Calculated properties

DFT (PBEsol) predicts that a substitutional aluminum impurity at the nickel site in NbNi2 [Fd-3m] (1 in 16) has a density of states within about 0.4 eV of the Fermi level of 1.347 states/eV per atom.
DFT (PBEsol) predicts that a substitutional silver impurity at the palladium site (12-fold site) in Pd5ZnSe [P4/mmm] (1 in 20) has a density of states within about 0.4 eV of the Fermi level of 0.319 states/eV per atom.
rMS-RPBEl gives a substitutional strontium impurity at the niobium site (site 1 of 3) in pentaniobium trisilicide (Nb5Si3) [Fmmm] (1 in 20) a density of states within about 0.4 eV of the Fermi level of 0.421 states/eV per atom.
DFT (r2SCAN) gives Cd substituting for Al in AuAl [P-31m] (1 in 18) a density of states within about 0.4 eV of the Fermi level of 0.212 states/eV per atom.
DFT (r2SCAN) predicts that LaPd9In2 [P4/mmm] has a density of states within about 0.4 eV of the Fermi level of 0.601 states/eV per atom.
GFN1-xTB (tight binding) gives neutral antisite molybdenum on the selenium sublattice (site 2 of 5) in TaMo3S3Se5 [P3m1] (36-atom cell) (remark: doubtful: it relaxed to a cell whose proportions differ from the given one's by over 8%) a density of states within about 0.4 eV of the Fermi level of 0.369 states/eV per atom.
DFT (PBEsol) predicts that Mg3Y2CuAu [Amm2] has a density of states within about 0.4 eV of the Fermi level of 0.641 states/eV per atom, a highest zone-centre vibration of the computed cell of 235.6 cm⁻¹ and an energy of mixing from Mg3Y2Cu2 and Mg3Y2Au2 in the Cmmm structure of -2.726 meV/atom.
hybrid DFT (HSE06) gives Ag5BiTe6 [C2/m] a density of states within about 0.4 eV of the Fermi level of 0.459 states/eV per atom.
OFR2 predicts that HfTiV2Mo8 [Pmm2] has a density of states within about 0.4 eV of the Fermi level of 0.960 states/eV per atom.
hybrid DFT (HSE06) gives Ti6GaC [R-3] a density of states within about 0.4 eV of the Fermi level of 0.565 states/eV per atom.
rVV10 predicts that a substitutional phosphorus impurity at the selenium site (next to 1 Ti and 2 W) in W2TiMoSe8 [Pmm2] (1 in 16) (remark: doubtful: the average over energy may be far from the value at the Fermi level itself, and can even change the other way) has a density of states within about 0.4 eV of the Fermi level of 0.381 states/eV per atom.
DFT (r2SCAN) gives neutral interstitial tantalum in Sr2TaNbO6 [P4/mmm] (30-atom cell) a density of states within about 0.4 eV of the Fermi level of 0.270 states/eV per atom.